DFT results

With RPBE, we obtain for the (001) face of orthorhombic La4Au3Ge (#25) a RPBE ΔE_ads(*N) of -0.78 eV.
Calculations on rhombohedral Li9Hf27N32 (#166) with r2SCAN yield a formation enthalpy of -1.7 eV/atom.